CaPb2Br6 [#166] was studied in rVV10, where its hole effective mass (harmonic mean over directions) equals 0.805 m₀, its GH equals 8.16 GPa, its VRH Young's modulus equals 21.35 GPa, its C11 equals 34.83 GPa and its C12 equals 12.85 GPa.
Within DFT-LDA, BaMgO2 [#129] (remark: doubtful) is found to have a hole effective mass (harmonic mean over directions) of 1.375 m₀.
Rb2TeO4 [I4/mmm] was studied in r²SCAN, where its hole effective mass (harmonic mean over directions) equals 2.355 m₀.
Within GGA-PBEsol, TlPSSe2 [Immm] (remark: doubtful) is found to have a hole effective mass (harmonic mean over directions) of 0.647 m₀.
Within optB88-vdW, GaTaO4 [Cmmm] is found to have a hole effective mass (harmonic mean over directions) of 1.822 m₀.
beta-SrCN2 [R-3m] was studied in TPSS, where its hole effective mass (harmonic mean over directions) equals 0.911 m₀.
YIrH6 [#166] was studied in rVV10, where its hole effective mass (harmonic mean over directions) equals 0.309 m₀, its GH equals 44.00 GPa, its VRH Young's modulus equals 112.0 GPa, its C11 equals 161.2 GPa and its C12 equals 45.91 GPa.
Mg4SnSe5 [#71] was studied in MS1, where its hole effective mass (harmonic mean over directions) equals 0.200 m₀.
Within GGA-PBEsol, GaSbTa2O8 [P2] is found to have a hole effective mass (harmonic mean over directions) of 1.043 m₀ and a highest zone-center phonon frequency of the computed cell of 826.8 1/cm.
Within r²SCAN+D3(BJ), LiAgCl2 [I-42d] is found to have a hole effective mass (harmonic mean over directions) of 3.478 m₀.
Within MS-B86bl, AgInGeS4 [#82] (remark: doubtful) is found to have a hole effective mass (harmonic mean over directions) of 1.090 m₀.
Within MS-PBEl, Li2BaAsP [#107] is found to have a hole effective mass (harmonic mean over directions) of 0.462 m₀.
Rb2ZrI6 [#225] was studied in r²SCAN (remark: doubtful), where its hole effective mass (harmonic mean over directions) equals 0.895 m₀.
Within GAM, LiSrSb [#129] is found to have a hole effective mass (harmonic mean over directions) of 0.185 m₀, a GH of 21.44 GPa, a VRH Young's modulus of 51.34 GPa, a C11 of 62.47 GPa and a C12 of 9.62 GPa.
MgHg2Zn3S6 [#156] was studied in r²SCAN, where its hole effective mass (harmonic mean over directions) equals 0.505 m₀.
ordered In0.4Al0.6As [#160] was studied in r²SCAN, where its hole effective mass (harmonic mean over directions) equals 0.199 m₀.